Calculations on Mn2Pt3Ni3 [Pmmm, no. 47] with GGA-PBEsol yield a density of states within about 0.4 eV of the Fermi level of 0.934 states/eV per atom, a spin polarisation near the Fermi level of 19.83 % and a largest spin moment on one atom of 3.348 μB.
With GGA-PBE, we obtain for GaAlNAs [P3m1] a density of states within about 0.4 eV of the Fermi level of 0.143 states/eV per atom.
With GGA-PBEsol, we obtain for Li4ZnFeO4 [P-3m1, no. 164] (2 + 2 superlattice) a density of states within about 0.4 eV of the Fermi level of 0.176 states/eV per atom, a spin polarisation near the Fermi level of -99.99 % and a largest spin moment on one atom of 3.533 μB.
With GGA-PBE, we obtain for orthorhombic PtSi [Pnma] (remark: doubtful: the average over energy may be far from the value at the Fermi level itself, and can even change the other way) a density of states within about 0.4 eV of the Fermi level of 0.238 states/eV per atom.
With DFT-LDA, we obtain for NbMoCr2Al2C2 [P3m1, no. 156] (2 + 2 superlattice) (remark: doubtful: differences from other cells or methods may come from unequal k-meshes, smearings or other settings) a density of states within about 0.4 eV of the Fermi level of 0.668 states/eV per atom.
With DFT-LDA, we obtain for NiCuAl [I4mm, no. 107] a density of states within about 0.4 eV of the Fermi level of 0.454 states/eV per atom.
Calculations on HfTaZr2Nb2N6 [P3m1, no. 156] (1 + 1 superlattice) with GGA-PBEsol yield a density of states within about 0.4 eV of the Fermi level of 0.378 states/eV per atom.
Calculations on LiInAu2B4C4 [P-3m1, no. 164] (2 + 2 superlattice) with rVV10 yield a density of states within about 0.4 eV of the Fermi level of 0.304 states/eV per atom.
With DFT-LDA, we obtain for Ta3Ti3BSi2 [P-62m, no. 189] (1 + 1 superlattice) (remark: doubtful) a density of states within about 0.4 eV of the Fermi level of 0.685 states/eV per atom.
Calculations on Pd2GeSi [Pmc2_1, no. 26] with GGA-PBE yield a density of states within about 0.4 eV of the Fermi level of 0.278 states/eV per atom.
Calculations on niobium metal with r2SCAN+D3(BJ)-ATM yield a density of states within about 0.4 eV of the Fermi level of 1.330 states/eV per atom.
With r²SCAN, we obtain for ZrMoN2 [P-6m2, no. 187] a density of states within about 0.4 eV of the Fermi level of 0.456 states/eV per atom.